First-principles data

crystal & symmetry & case & theory & result & lab value \\
\hline
Hf2N2S & P-3m1 & at 9 GPa & PET-OMAD-S (machine-learned potential) & volume 13.3 Å^3/atom & - \\
CsCl-type RuTi & - & - & optB88-vdW & theoretical E$_{g}$ 0.00 eV & band gap 0 eV (B2, a metal, no gap) \\